Compound & Symmetry & Case & Method & Energy of formation [eV] \\
\hline
TiAl$_{7}$ & C2/m & neutral vacancy on the Al sublattice (V$_\text{Al}$) (site 2 of 4), 32-atom simulation cell, Al-rich chemical potentials & DFT (PBEsol) & 0.8 \\